DFT results

Si(100)-(2×1):F with one F per dimer Si atom, recoil ejection of Si from the surface, 0 K, 1.18 nm² cell, one trajectory: Si kicked outward along the normal with 13.61 eV, 4 Si-Si bonds to the surface, 2.71 Å below the topmost atom / r2SCAN molecular dynamics / kinetic energy of Si along the surface normal at t = 55.36 fs 2.97 eV / kinetic energy of Si along the surface normal at t = 67.39 fs 2.39 eV / kinetic energy of Si along the surface normal at t = 78.66 fs 1.90 eV / kinetic energy of Si along the surface normal at t = 93.81 fs 1.56 eV / kinetic energy of Si along the surface normal at t = 110.54 fs 1.32 eV